DFT results

## CsCl-type CsH (space group Pm-3m), (1 1 0) face, 16.3 Å thick layer
DFT (PBEsol) results
valence band maximum below the vacuum level: 2.9 eV

## tetragonal InN₃Sc₂ (space group I4/mmm), (1 1 0) face, 9.1 Å thick layer
DFT (PBEsol) results
valence band maximum below the vacuum level: 4.1 eV

## Mg2SnS3 (space group P-3m1), (10-10) surface, 9.8 Å film
optB86b-vdW results
valence band maximum below the vacuum level: 4.4 eV

## orthorhombic ordered Sn₀.₅Ge₀.₅Se (space group Pmc2₁), ultrathin sheet, 3-layer-thick film
DFT-LDA results
remark: doubtful
valence band maximum below the vacuum level: 5.1 eV

## hexagonal InS (space group P6₃/mmc), ultrathin sheet, 3-layer-thick film
DFT (PBEsol) results
valence band maximum below the vacuum level: 6.0 eV

## ordered GeSe₀.₅S₀.₅, ultrathin sheet
DFT (PBE) results
valence band maximum below the vacuum level: 4.7 eV

## monoclinic ordered AlP₀.₂As₀.₆Sb₀.₂ (space group Cm), (0 1 0) face, 6.1 Å thick layer
DFT (PBEsol) results
valence band maximum below the vacuum level: 5.3 eV

## AlCl3 (space group C2/m), sheet, 3 layers
r2SCAN+rVV10 results
valence band maximum below the vacuum level: 8.2 eV

## BaS, (110)-oriented slab, approximately 11 Å thick, with Sr on the outermost Ba sites
DFT (PBE) results
valence band maximum below the vacuum level: 4.1 eV

## monoclinic ordered InSe₀.₅S₀.₅ (space group Pm), ultrathin sheet, 2-layer-thick film
r2SCAN+D3(BJ) results
valence band maximum below the vacuum level: 6.1 eV

## monoclinic CoGaNa₂O₄ (space group C2/m), (0 1 0) face, 7.3 Å thick layer
vdW-DF-cx results
valence band maximum below the vacuum level: 3.2 eV

## monoclinic ordered In₀.₅Ga₀.₅As (space group Cm), (0 1 0) face, 10.4 Å thick layer
r2SCAN+D3(BJ) results
valence band maximum below the vacuum level: 5.1 eV

## cubic Cl₆Cs₂Hf (space group Fm-3m), (1 1 1) face, 17.8 Å thick layer
HSE06@PBE results
valence band maximum below the vacuum level: 7.8 eV

## hexagonal AlInO₃ (space group P6₃/mmc), (10-10) face, 8.5 Å thick layer
r2SCAN meta-GGA results
valence band maximum below the vacuum level: 5.9 eV

## MgZrN2 (space group R-3m), (11-20) surface, 8.0 Å film
DFT (PBE) results
valence band maximum below the vacuum level: 3.8 eV

## monoclinic S₆Sn₂Ti (space group C2/m), ultrathin sheet, 2-layer-thick film
PBE+D3(BJ) results
valence band maximum below the vacuum level: 6.4 eV

## rhombohedral As₂BGa (space group R3m), (11-20) face, 11.2 Å thick layer
HSE06@PBE results
valence band maximum below the vacuum level: 5.0 eV

## tetragonal CSi₄ (space group I-4m2), (1 0 0) face, 3.5 Å thick layer
DFT-LDA results
valence band maximum below the vacuum level: 4.7 eV

## orthorhombic ordered HgS₀.₅Se₀.₅ (space group Pmc2₁), (1 1 0) face, 3.7 Å thick layer
DFT-LDA results
valence band maximum below the vacuum level: 5.5 eV

## trigonal Al₂NP (space group P3m1), (11-20) face, 8.7 Å thick layer
DFT (PBEsol) results
valence band maximum below the vacuum level: 5.1 eV

## PbFCl-type FISr, ultrathin sheet, 1 monolayer
r2SCAN+D4+SOC results
valence band maximum below the vacuum level: 6.8 eV

## MgZn3O4 (space group Cm), (010) surface, 8.1 Å film
PBE+D3(BJ) results
valence band maximum below the vacuum level: 5.9 eV

## rhombohedral BiNaTe₂ (space group R3m), (11-20) face, 5.2 Å thick layer
DFT (PBEsol) results
valence band maximum below the vacuum level: 5.3 eV

## rhombohedral SSb₂SeTe (space group R3m), ultrathin sheet, 3-layer-thick film
PBE+D3(BJ) results
remark: doubtful
valence band maximum below the vacuum level: 5.6 eV

## MoS₆W₂, ultrathin sheet
DFT (PBEsol) results
valence band maximum below the vacuum level: 5.8 eV

## monoclinic ordered WSe₁.₅Te₀.₅ (space group C2/m), ultrathin sheet, 1 monolayer
r2SCAN+D3(BJ) results
remark: doubtful
valence band maximum below the vacuum level: 4.9 eV

## cubic CdF₂, (1 1 1) face, 9.3 Å thick layer
r2SCAN meta-GGA results
valence band maximum below the vacuum level: 8.6 eV
measured: CdF2 (Fm-3m): ionisation energy = 11.7 eV (photoemission threshold, UPS)

## monoclinic GeO₆Te₂ (space group P2₁/c), (0 1 0) face, 10.3 Å thick layer
DFT (PBEsol) results
valence band maximum below the vacuum level: 6.8 eV

## alpha-BrHfN, ultrathin sheet, 1 monolayer
rVV10 results
valence band maximum below the vacuum level: 6.2 eV

## MgZnSe2 (space group P3m1), (11-20) surface, 4.1 Å film
PBE0@PBE results
valence band maximum below the vacuum level: 7.3 eV

## Ge2N2O (space group Cmc21), (010) surface, 11.7 Å film
PBE+D3 results
valence band maximum below the vacuum level: 6.6 eV

## β-Li₂O₄S, (0 0 1) face, 8.0 Å thick layer
PBE+D3(BJ) results
valence band maximum below the vacuum level: 7.1 eV